Simulation summary

Calculations on Gd2CoSn4 (Pnma, #62) (double counting: fixed, bands: pbesol, kelvin: 600) with PBEsol+DMFT at 600 K with a fixed double counting, paramagnetic yield a paramagnet's gap by DMFT of 0.0 eV, a mass enhancement by DMFT of 1.13, an electronic heat capacity coefficient γ by DMFT, per formula unit of 7.2 mJ/(mol K²), a paramagnet's largest lasting local moment along one axis by DMFT of 0.14 μB and a largest instantaneous local moment along one axis by DMFT of 1.37 μB.
With r²SCAN+rVV10, we obtain for FeN (F-43m, #216) a net magnetic moment of 0.00 μB per atom.